Within r2SCAN+rVV10, the (100) surface of AlCuCo (P21/m, No. 11) (7.7 Å film) is found to have a net magnetic moment of 0.6 μB per atom.

The (110) surface of Sr4CaO5 (I4/m) (5.6 Å film) was studied in vdW-DF, where its electron affinity equals 0.6 eV.

Within MACE-MPA-0 (machine-learned potential), Cu_Fe (8-fold site) in Fe5Si3 (P63/mcm, No. 193) (1 in 20) is found to have a substitution energy of 0.9 eV.

Within SCAN, Sc5P4O (I4) is found to have a density of states within about 0.4 eV of the Fermi level of 0.211 states/eV per atom.